First-principles data

crystal & space group & system & theory & remark & energy of substitution [eV] \\
\hline
PdNiGe & P4/nmm & Mo substituting for Ni, 1 in 8 & PET-OMat-S (machine-learned potential) & - & 2.1 \\
L12 Pt3Ag & Pm-3m & Ca substituting for Ag, 1 in 8 & PET-OMAD-S (machine-learned potential) & - & -2.3 \\
AuNiSb & F$\bar{4}$3m, #216 & substitutional Hg impurity at the Au site (HgAu), substituted fraction x = 1/8 & rev-vdW-DF2 & doubtful: it includes the strain energy of another functional's geometry & 0.3 \\
scheelite-type calcium molybdenum oxide & I4$_{1}$/a, #88 & substitutional Ge impurity at the O site (GeO), substituted fraction x = 1/16 & DFT (PBEsol) & - & 7.0 \\
Cd$_{2}$Zn$_{2}$Se$_{3}$Te & R3m, #160 & substitutional Cu impurity at the Cd site (CuCd) (site 1 of 2), substituted fraction x = 1/8 & r²SCAN+D3(BJ) & doubtful: it includes the strain energy of another functional's geometry & 1.6 \\
C15 TiCo2 & Fd-3m & La substituting for Ti, 1 in 8 & DFT (PBEsol) & - & 1.7 \\
L10 AuCu & P4/mmm & Zn substituting for Cu, 1 in 16 & DFT (PBEsol) & - & -0.4 \\
palladium & Fm$\bar{3}$m, #225 & substitutional Sb (SbPd), substituted fraction x = 1/27 & r²SCAN+SOC & doubtful: it includes the strain energy of another functional's geometry & -2.1 \\
In5Al3Sb8 & Amm2 & Se substituting for Sb (site 4 of 6), 1 in 16 & r²SCAN+D3(BJ) & doubtful: it includes the strain energy of another functional's geometry & -0.1 \\
Sc$_{6}$Ag$_{5}$Bi & C2/m, #12 & substitutional Lu impurity at the Sc site (LuSc) (next to 6 Ag, 2 Bi and 6 Sc), substituted fraction x = 1/12 & HSE06 hybrid DFT & doubtful: it includes the strain energy of another functional's geometry & 0.0 \\
Mg2SiO4 & Cmc21 & Na substituting for Si, 1 in 6 & DFT (PBEsol) & doubtful: the cell isn't fully relaxed & 9.6 \\
copper mercury tin telluride (Cu2HgSnTe4) & I-42m & palladium at the copper position (PdCu), 1 out of 8 & OFR2 & doubtful: it includes the strain energy of another functional's geometry & 0.1 \\
Mg$_{3}$Nb$_{6}$O$_{11}$ & P$\bar{3}$m1, #164 & substitutional Be impurity at the Mg site (BeMg) (4-fold site), substituted fraction x = 1/9 & DFT (PBEsol) & - & 1.2 \\
Ta2Ru & P-3m1 & Hf substituting for Ta (next to 5 Ru and 3 Ta), 1 in 24 & HSE06 hybrid DFT & - & -0.1 \\
Li4Ba3Bi4 & C2/m & Ge substituting for Bi (6-fold site), 1 in 12 & DFT (PBEsol) & - & 1.6 \\
ZrNb$_{2}$MoS$_{8}$ & P3m1, #156 & substitutional Ta impurity at the Nb site (TaNb) (site 1 of 2), substituted fraction x = 1/6 & rVV10 & - & 0.0 \\
MnCo$_{2}$Al & P4/mmm, #123 & substitutional Cd impurity at the Al site (CdAl), substituted fraction x = 1/8 & DFT (PBEsol) & - & 2.8 \\
Ca$_{8}$PtIn$_{2}$ & P$\bar{1}$, #2 & substitutional Sn impurity at the In site (SnIn), substituted fraction x = 1/6 & DFT (PBEsol) & - & -0.8 \\
MgZrRhAl & F$\bar{4}$3m, #216 & substitutional Si impurity at the Al site (SiAl), substituted fraction x = 1/8 & HSE06 hybrid DFT & doubtful: it includes the strain energy of another functional's geometry & 0.8 \\
cobalt phosphoselenide & Pca2$_{1}$, #29 & substitutional S impurity at the P site (SP), substituted fraction x = 1/8 & DFT (PBEsol) & - & 0.5 \\
TiPdGe & P$\bar{6}$2m, #189 & substitutional Fe impurity at the Pd site (FePd), substituted fraction x = 1/9 & r2SCAN meta-GGA & - & 0.6 \\
YCuW2O8 & P2/c & Mn substituting for Cu, 1 in 4 & DFT (PBEsol) & - & -0.6 \\
Bi3SbTe6 & P21/m & Sn substituting for Bi (site 2 of 3), 1 in 12 & SevenNet-l3i5 (machine-learned potential) & - & 0.0 \\
Sn$_{2}$Si$_{5}$ & P1, #1 & substitutional B impurity at the Si site (BSi) (site 10 of 10), substituted fraction x = 1/20 & DFT-LDA & doubtful & 0.6 \\
Hf$_{5}$ZrC$_{3}$N$_{3}$ & P3m1, #156 & substitutional Ti impurity at the Hf site (TiHf) (site 3 of 5), substituted fraction x = 1/15 & r2SCAN meta-GGA & - & 0.4 \\
ZrPdSi & Pnma & Sn substituting for Pd, 1 in 8 & r²SCAN+rVV10 & - & 2.6 \\
Ca$_{3}$Pt$_{2}$Ga$_{9}$ & C2/m, #12 & substitutional Mg impurity at the Ca site (MgCa) (16-fold site), substituted fraction x = 1/6 & r2SCAN meta-GGA & - & 1.9 \\
TaMo$_{3}$Se$_{8}$ & Pm, #6 & substitutional Fe impurity at the Mo site (FeMo) (site 3 of 3), substituted fraction x = 1/6 & PET-OMat-S (machine-learned potential) & doubtful: it includes the strain energy of another functional's geometry & 1.6 \\
TiSnSe$_{4}$ & P$\bar{1}$, #2 & substitutional In impurity at the Sn site (InSn), substituted fraction x = 1/4 & HSE06+D3(BJ) & doubtful: it includes the strain energy of another functional's geometry & 0.4 \\
Cu$_{2}$Ga$_{2}$STe$_{3}$ & C2, #5 & substitutional Hg impurity at the Cu site (HgCu), substituted fraction x = 1/8 & r²SCAN+SOC & doubtful: it includes the strain energy of another functional's geometry & 1.2 \\
TiSn3S4Te4 & C2 & Bi substituting for Sn (next to 2 S and 4 Te), 1 in 6 & MACE-MPA-0 (machine-learned potential) & - & 0.2 \\
Sc$_{5}$Ge$_{3}$ & P6$_{3}$/mcm, #193 & substitutional Ta impurity at the Ge site (TaGe), substituted fraction x = 1/12 & GAM & - & 3.6 \\